Calculated properties

* monoclinic ZrO2 (P2_1/c), F_O-F_i associate, charge +1, spin 1/2, on the O site with 3 Zr at a mean 2.09 Å, about C1 symmetry, nucleus: Zr with 6 O at 2.05 to 2.29 Å and 2 F at 2.25 to 2.30 Å, 2.29 Å from the atom with the most spin: PBEsol on HSE06 geometries ⁹¹Zr quadrupole coupling constant C_Q 31.4 MHz, net unpaired spin inside the atomic Voronoi polyhedron -0.007 electrons
* ordered Hf0.5Zr0.5O2 (Pc), Al_Zr-Ti_Hf associate, polar orthorhombic phase, Hf and Zr in alternate (001) planes, charge 0, spin 1/2, about C1 symmetry, nucleus: Zr with 7 O at 2.03 to 2.46 Å, 2.46 Å from the atom with the most spin: PBEsol on HSE06 geometries (remark: a lower, rearranged state exists) ⁹¹Zr quadrupole coupling constant C_Q -31.8 MHz, net unpaired spin inside the atomic Voronoi polyhedron -0.007 electrons